DFT-HSE06 gives a-Al2O3/a-InGaZnO4 interface with a nearby oxygen vacancy (d = 4.3 Å from interface 1 into a-Al2O3, local coordination 4 × Al) (remark: one site in one model; one charge is only metastable; this method missed its lab check) a (+1/0) charge transition level above the VBM of amorphous InGaZnO4 of 4.00 eV, a trap depth below the conduction band of amorphous InGaZnO4, +1/0 transition of -1.38 eV, a (+1/0) charge transition level above the VBM of amorphous Al2O3 of 3.77 eV and a trap depth below the conduction band of amorphous Al2O3, +1/0 transition of 1.67 eV. DFT-r2SCAN gives C replacing O, with added H, close to the interface of the a-SiO2/a-InGaZnO4 heterostructure, model no. 2 (depth in a-SiO2 = 1.7 Å, relative to interface 1) (remark: one site in one model; a metastable level in HSE06; the passivant doesn't stay bonded at the defect; its depth differs with its charge; the same calculation in HSE06 missed its lab check) a (+2/+1) charge transition level above the VBM of amorphous InGaZnO4 of 0.20 eV.